DFT results

Within DFT (r2SCAN), Nb3Mn8Si (P3m1, trigonal) is found to have an ω_p of 1.17 eV, a Fermi velocity v_F (rms) of 0.94 ×10⁵ m/s, a ρλ of 36.7 ×10⁻¹⁶ Ω m², a lowest free-carrier plasma energy of 1.16 eV, a highest plasma frequency ω_p in any direction of 1.19 eV and a product of resistivity and electron mean free path along the most favourable axis of 34.1 ×10⁻¹⁶ Ω m².
Within DFT (r2SCAN), CrCo2Os (Cmcm, orthorhombic) is found to have an ω_p of 3.58 eV, a Fermi velocity v_F (rms) of 3.26 ×10⁵ m/s, a ρλ of 13.9 ×10⁻¹⁶ Ω m², a lowest free-carrier plasma energy of 2.78 eV, a highest plasma frequency ω_p in any direction of 4.10 eV and a product of resistivity and electron mean free path along the most favourable axis of 10.4 ×10⁻¹⁶ Ω m².
Within r²SCAN+rVV10, ZrAtBr2 (Ama2, orthorhombic) is found to have an ω_p of 0.60 eV, a Fermi velocity v_F (rms) of 2.47 ×10⁵ m/s, a ρλ of 437 ×10⁻¹⁶ Ω m², a lowest free-carrier plasma energy of 0.21 eV, a highest plasma frequency ω_p in any direction of 0.99 eV and a product of resistivity and electron mean free path along the most favourable axis of 198 ×10⁻¹⁶ Ω m².
Within DFT (r2SCAN), NiRhCu6 (P4/mmm, tetragonal) is found to have an ω_p of 5.10 eV, a Fermi velocity v_F (rms) of 4.04 ×10⁵ m/s, a ρλ of 8.54 ×10⁻¹⁶ Ω m², a lowest free-carrier plasma energy of 5.06 eV, a highest plasma frequency ω_p in any direction of 5.20 eV and a product of resistivity and electron mean free path along the most favourable axis of 8.10 ×10⁻¹⁶ Ω m².
Within DFT (r2SCAN), Sr2Mo2N5 (Pmm2) is found to have an ω_p of 2.14 eV, a Fermi velocity v_F (rms) of 3.12 ×10⁵ m/s, a ρλ of 36.4 ×10⁻¹⁶ Ω m², a lowest free-carrier plasma energy of 1.75 eV, a highest plasma frequency ω_p in any direction of 2.44 eV and a product of resistivity and electron mean free path along the most favourable axis of 32.5 ×10⁻¹⁶ Ω m².
Within DFT (r2SCAN), Sc3Zn4Al2 (C2/m) is found to have an ω_p of 3.92 eV, a Fermi velocity v_F (rms) of 4.39 ×10⁵ m/s, a ρλ of 15.0 ×10⁻¹⁶ Ω m², a lowest free-carrier plasma energy of 3.56 eV, a highest plasma frequency ω_p in any direction of 4.26 eV and a product of resistivity and electron mean free path along the most favourable axis of 13.0 ×10⁻¹⁶ Ω m².
MnPt9Al2 (P4/mmm, tetragonal) was studied in DFT (r2SCAN), where its ω_p equals 4.55 eV, its Fermi velocity v_F (rms) equals 3.88 ×10⁵ m/s, its ρλ equals 10.2 ×10⁻¹⁶ Ω m², its lowest free-carrier plasma energy equals 3.89 eV, its highest plasma frequency ω_p in any direction equals 4.85 eV and its product of resistivity and electron mean free path along the most favourable axis equals 9.13 ×10⁻¹⁶ Ω m².
W2MnFe3 (R-3m) was studied in DFT (r2SCAN), where its ω_p equals 2.17 eV, its Fermi velocity v_F (rms) equals 1.79 ×10⁵ m/s, its ρλ equals 20.9 ×10⁻¹⁶ Ω m², its lowest free-carrier plasma energy equals 1.41 eV, its highest plasma frequency ω_p in any direction equals 2.47 eV and its product of resistivity and electron mean free path along the most favourable axis equals 16.6 ×10⁻¹⁶ Ω m².
Within DFT (r2SCAN), Sr2PtGa10 (I4/mmm) is found to have an ω_p of 4.49 eV, a Fermi velocity v_F (rms) of 7.35 ×10⁵ m/s, a ρλ of 19.1 ×10⁻¹⁶ Ω m², a lowest free-carrier plasma energy of 3.00 eV, a highest plasma frequency ω_p in any direction of 5.07 eV and a product of resistivity and electron mean free path along the most favourable axis of 15.3 ×10⁻¹⁶ Ω m².
Within DFT (r2SCAN), BaCaLa2Co (P4/mmm, tetragonal) is found to have an ω_p of 2.00 eV, a Fermi velocity v_F (rms) of 2.45 ×10⁵ m/s, a ρλ of 32.5 ×10⁻¹⁶ Ω m², a lowest free-carrier plasma energy of 1.87 eV, a highest plasma frequency ω_p in any direction of 2.23 eV and a product of resistivity and electron mean free path along the most favourable axis of 27.1 ×10⁻¹⁶ Ω m².
Within DFT (r2SCAN), La2Cu15Zn2 (R-3m, rhombohedral) is found to have an ω_p of 3.65 eV, a Fermi velocity v_F (rms) of 3.74 ×10⁵ m/s, a ρλ of 15.1 ×10⁻¹⁶ Ω m², a lowest free-carrier plasma energy of 3.43 eV, a highest plasma frequency ω_p in any direction of 4.04 eV and a product of resistivity and electron mean free path along the most favourable axis of 13.2 ×10⁻¹⁶ Ω m².
indium(III) telluride (P-3m1, trigonal) was studied in r²SCAN+rVV10, where its ω_p equals 2.75 eV, its Fermi velocity v_F (rms) equals 4.96 ×10⁵ m/s, its ρλ equals 35.7 ×10⁻¹⁶ Ω m², its lowest free-carrier plasma energy equals 2.54 eV, its highest plasma frequency ω_p in any direction equals 3.13 eV and its product of resistivity and electron mean free path along the most favourable axis equals 24.4 ×10⁻¹⁶ Ω m².